First-principles data

| compound | space group | system | theory | remark | defect formation energy [eV] |
|---|---|---|---|---|---|
| monoclinic CSi4 | C2/m, monoclinic | neutral Si vacancy (V_{Si}) (site 2 of 4), 30-atom cell, Si-rich | revPBE | doubtful: it includes the strain energy of another functional's geometry | 0.64 |
| NiAs-type PtSn | - | neutral Pt vacancy (V_{Pt}), 32-atom cell, Sn-rich | SevenNet-l3i5 (machine-learned potential) | - | 0.14 |
| monoclinic Zn6S5Se | Cm, monoclinic | neutral antisite Se on the S sublattice (Se_{S}) (site 2 of 5), 24-atom cell, from the pure elements | DFT-PBEsol | doubtful: it includes the strain energy of another functional's geometry | 0.24 |
| MoSeTe | - | neutral Te-on-Se antisite (site 1 of 2) in a sheet, 36-atom cell, from the pure elements | PET-OMAD-S (machine-learned potential) | - | 0.45 |